Simulation summary

| Crystal | Symmetry | Method | Bulk modulus K [GPa] |
|---|---|---|---|
| VTa3Hf2C6 | P-3m1 | SevenNet-l3i5 (machine-learned potential) | 300 |
| Ag2CaSiS4 | I222 | DFT (PBEsol) | 54 |
| Pb2AlNbO6 | Fm-3m | MACE-MPA-0 (machine-learned potential) | 160 |
| Ga4InAs5 | R3m | DFT (PBEsol) | 65 |
| ScRu3B2 | P6/mmm | hybrid DFT (HSE06) | 257 |
| Y2AuZnSi2 | P-6m2 | DFT (r2SCAN) | 97 |
| SiCO4 | C2221 | PET-OMAD-S (machine-learned potential) | 55 |
| In4BNP4 | R3m | PET-OMAD-S (machine-learned potential) | 80 |